{"compound": "single Cr atom on suspended pristine graphene, 2% biaxial tension applied", "system": "where it lands", "method": "r2SCAN+rVV10", "remark": "the spin state depends on the k-mesh", "Hirshfeld spin moment of Cr [Bohr magnetons]": 5.33, "total magnetic moment [Bohr magnetons]": 5.99}